Calculated properties

formula & symmetry & system & method & remark & resonance frequency for phonon scattering [THz] \\
\hline
4H-SiC & P6$_{3}$mc & point defect I$_\text{C}$, 4H host, defect with net charge +3 on the hexagonal carbon lattice site & r²SCAN + T-matrix & not checked against measurements; the defect's scattering is probably a little low; a weak resonance can come from the cell's size & 4.0 \\